Formula; Symmetry; Case; Method; Remark; Result
CoCl2; -; 2D slab, +2.4% in-plane biaxial strain; DFT-PBE; -; "largest spin moment on one atom 2.522 μB; energy relative to the unstrained cell 6.333 meV/atom; mean in-plane stress, positive in tension 1.115 N/m"
ZnMnO3; I4/mcm; -; DFT-PBEsol; -; largest spin moment on one atom 2.409 μB
LuCr4Ge2; P42/mnm; -; DFT-PBE; -; largest spin moment on one atom 0.000 μB
V8CrAu2Al; Pmmm; -; DFT-PBE; -; largest spin moment on one atom 1.000 μB
TaFeSb; F-43m; same cell size and shape as VFeSb; DFT-PBE; -; largest spin moment on one atom 0.000 μB
Co3Al2GeO8; Imm2; -; DFT-PBE; -; largest spin moment on one atom 2.431 μB
EuSc2PtSi3; Pnma; -; PBE+U; -; largest spin moment on one atom 6.740 μB
FeNbO4; Cmmm; -; DFT-PBE; not the ground state; largest spin moment on one atom 3.727 μB